First-principles data

Crystal, Symmetry, Method, Result
MgIn2Te4, "R-3m, No. 166", r2SCAN+rVV10, calculated least direct gap 0.67 eV; calculated band gap with spin-orbit coupling 0.42 eV
NbO2Cl, "Pnma, No. 62", r2SCAN+rVV10, calculated least direct gap 2.63 eV